{"compound": "antimony segregated at the Cu(111)∥Ru(0001) coincidence interface", "system": "areal solute density 1/0.72 nm⁻², commensurate 13:12 surface cells, θ = 16.1°, ε(Ru) = -2.7%, -2.7%", "method": "r²SCAN", "remark": "not checked against measurements; an idealized interface, with no sites tried inside the Ru; the conductor would break within itself first", "free-surface segregation energy from a substitutional site in bulk Cu (negative if bound) (solute on the Ru fracture surface) [eV]": -2.41}
{"compound": "fcc Cu symmetric tilt Σ5 (310)/[001] GB with Cr solute", "system": "areal solute density 1/0.81 nm⁻²", "method": "r²SCAN", "remark": "not checked against measurements", "free-surface segregation energy from a substitutional site in bulk Cu (negative if bound) (solute at its most stable site on either fracture surface) [eV]": -0.20}
{"compound": "Zr at the Cu(111)/Al-terminated wurtzite AlN(0001) coincidence interface", "system": "solute coverage 1 atom per 0.72 nm², 13:9 coincidence cell, 13.9° rotation, AlN strained -2.2% and -2.2%", "method": "r²SCAN", "remark": "not checked against measurements; an idealized interface, with no sites tried inside the AlN; the conductor would break within itself first; includes a transfer of charge that parted faces wouldn't have", "free-surface segregation energy from a substitutional site in bulk Cu (negative if bound) (solute on the AlN fracture surface) [eV]": 1.03}
{"compound": "W at the coincidence interface of Cu(111) with two sheets of graphene", "system": "one solute atom per 0.66 nm², matched at 12:13 surface cells, rotated by 16.1°, graphene strained by -1.5% and -1.5%", "method": "r²SCAN+rVV10", "remark": "not checked against measurements; an idealized interface, with no sites tried inside the graphene", "free-surface segregation energy from a substitutional site in bulk Cu (negative if bound) (solute on the Cu fracture surface) [eV]": 0.02}